Simulation summary

- zirconium (Zr) [P63/mmc], pure shear stress on the (0001) plane in the [1-100] direction: r2SCAN Cauchy shear stress at 1.4% shear strain 0.47 GPa, Cauchy shear stress at 3.5% shear strain 1.15 GPa, Cauchy shear stress at 7% shear strain 2.17 GPa, Cauchy shear stress at 10.5% shear strain 2.96 GPa, Cauchy shear stress at 14% shear strain 3.58 GPa, Cauchy shear stress at 15.8% shear strain 3.77 GPa
- magnesium aluminate (MgAl2O4) [Fd-3m], spinel-type structure, shear on the (111) plane in the [1-10] direction, remaining stresses relaxed to zero: r2SCAN (remark: past the first instability in r2SCAN) Cauchy shear stress at 45.5% shear strain 17.9 GPa
- Si3N4 [P31c], α-Si3N4-type structure, in shear on (0001) along [11-20], other stresses relaxed: r2SCAN (remark: the indices depend on the axes' setting, which may be turned 180° about c from the usual one) Cauchy shear stress at 1.4% shear strain 1.91 GPa, Cauchy shear stress at 3.5% shear strain 4.78 GPa, Cauchy shear stress at 7% shear strain 9.55 GPa, Cauchy shear stress at 10.5% shear strain 14.3 GPa, Cauchy shear stress at 14% shear strain 19.1 GPa, Cauchy shear stress at 17.5% shear strain 23.9 GPa
- Ge [Fd-3m], ordered alloy with C on 1 of 16 Ge sites, neutral Ge15C cell of symmetry F-43m, in shear on (111) along [11-2], other stresses relaxed: RPBE Cauchy shear stress at 21% shear strain 4.58 GPa, Cauchy shear stress at 24.5% shear strain 4.65 GPa, Cauchy shear stress at 26.2% shear strain 4.59 GPa, Cauchy shear stress at 28% shear strain 4.46 GPa
- CoFe [Pm-3m], in shear on (110) along [1-11], other stresses relaxed: PBEsol Cauchy shear stress at 17.5% shear strain 7.74 GPa, Cauchy shear stress at 19.2% shear strain 7.45 GPa, Cauchy shear stress at 21% shear strain 6.67 GPa
- nickel monoaluminide (NiAl) [Pm-3m], relaxed shear on the (110) plane in the [001] direction at a fixed hydrostatic pressure of −2 GPa, stress and strain measured from equilibrium at that pressure: r2SCAN Cauchy shear stress at 1.4% shear strain 1.79 GPa, Cauchy shear stress at 3.5% shear strain 4.45 GPa, Cauchy shear stress at 7% shear strain 8.66 GPa, Cauchy shear stress at 10.5% shear strain 12.3 GPa, Cauchy shear stress at 14% shear strain 15.1 GPa, Cauchy shear stress at 17.5% shear strain 16.8 GPa
- nickel germanide (NiGe) [Pnma], MnP prototype, b < a < c setting, pure shear stress on (010) along [100], other strains free to relax: r2SCAN Cauchy shear stress at 18.6% shear strain 15.0 GPa, Cauchy shear stress at 21% shear strain 14.5 GPa
- molybdenum phosphide (MoP) [P-6m2], WC-type phase, under pure shear stress on (10-10) along [-12-10]: PBEsol Cauchy shear stress at 1.4% shear strain 1.64 GPa, Cauchy shear stress at 3.5% shear strain 4.05 GPa, Cauchy shear stress at 7% shear strain 7.81 GPa, Cauchy shear stress at 10.5% shear strain 11.0 GPa, Cauchy shear stress at 14% shear strain 13.6 GPa, Cauchy shear stress at 17.5% shear strain 15.1 GPa
- CuAl2 [I4/mcm], C16 structure, in shear on (110) along [001], other stresses relaxed: r2SCAN (remark: the structure may change to another form before the highest stress; past the first instability in r2SCAN) Cauchy shear stress at 25.4% shear strain 7.79 GPa, Cauchy shear stress at 26.2% shear strain 7.87 GPa, Cauchy shear stress at 28% shear strain 8.23 GPa, Cauchy shear stress at 31.5% shear strain 8.85 GPa, Cauchy shear stress at 35% shear strain 9.05 GPa, Cauchy shear stress at 36.8% shear strain 8.98 GPa
- aluminum nitride (AlN) [P63mc], periodically ordered alloy containing 1 Bi_N per 8 N lattice sites, wurtzite, charge-neutral Al8N7Bi supercell, space group P3m1, (10-10)[-12-10] shear, other stress components relaxed: RPBE Cauchy shear stress at 1.4% shear strain 1.05 GPa, Cauchy shear stress at 3.5% shear strain 2.61 GPa, Cauchy shear stress at 7% shear strain 4.96 GPa, Cauchy shear stress at 10.5% shear strain 6.74 GPa, Cauchy shear stress at 12.2% shear strain 7.28 GPa, Cauchy shear stress at 14% shear strain 7.55 GPa
- SnO2 [P42/mnm], rutile-type structure, in shear on (010) along [001], other stresses relaxed: r2SCAN Cauchy shear stress at 21% shear strain 17.1 GPa, Cauchy shear stress at 24.5% shear strain 18.8 GPa, Cauchy shear stress at 28% shear strain 20.1 GPa, Cauchy shear stress at 31.5% shear strain 21.2 GPa, Cauchy shear stress at 35% shear strain 22.1 GPa, Cauchy shear stress at 38.5% shear strain 22.7 GPa
- indium arsenide (InAs) [F-43m], pure shear stress on the (111) plane in the [1-10] direction: PBEsol Cauchy shear stress at 1.4% shear strain 0.29 GPa, Cauchy shear stress at 3.5% shear strain 0.73 GPa, Cauchy shear stress at 7% shear strain 1.42 GPa, Cauchy shear stress at 10.5% shear strain 2.05 GPa, Cauchy shear stress at 14% shear strain 2.60 GPa, Cauchy shear stress at 17.5% shear strain 3.05 GPa
- scandium trialuminide (Al3Sc) [Pm-3m], L1_2 structure, at 2 GPa hydrostatic tension, shear on (111) along [11-2], other stresses relaxed, stress and strain measured from the hydrostatically stretched state: r2SCAN Cauchy shear stress at 17.5% shear strain 6.57 GPa, Cauchy shear stress at 21% shear strain 6.76 GPa, Cauchy shear stress at 22.8% shear strain 6.65 GPa, Cauchy shear stress at 24.5% shear strain 6.21 GPa
- vanadium trialuminide (VAl3) [I4/mmm], D0₂₂, shear (001)/[010], all other stress components relaxed: r2SCAN Cauchy shear stress at 1.4% shear strain 1.62 GPa, Cauchy shear stress at 3.5% shear strain 4.03 GPa, Cauchy shear stress at 7% shear strain 7.87 GPa, Cauchy shear stress at 10.5% shear strain 11.4 GPa, Cauchy shear stress at 14% shear strain 14.4 GPa, Cauchy shear stress at 17.5% shear strain 17.0 GPa
- disilicon dinitride oxide (Si2N2O) [Cmc21], sinoite structure, axes c < b < a, shear on (100) along [001], other stresses relaxed: PBEsol Cauchy shear stress at 1.4% shear strain 0.80 GPa, Cauchy shear stress at 3.5% shear strain 2.01 GPa, Cauchy shear stress at 7% shear strain 4.02 GPa, Cauchy shear stress at 10.5% shear strain 6.06 GPa, Cauchy shear stress at 14% shear strain 8.08 GPa, Cauchy shear stress at 17.5% shear strain 10.1 GPa
- indium phosphide (InP) [F-43m], periodically ordered alloy containing 1 Mg_In per 8 In lattice sites, neutral In7MgP8 supercell, space group F-43m, (111)[11-2] shear, all other stress components relaxed: r2SCAN Cauchy shear stress at 38.5% shear strain 3.97 GPa, Cauchy shear stress at 40.2% shear strain 3.91 GPa, Cauchy shear stress at 42% shear strain 3.80 GPa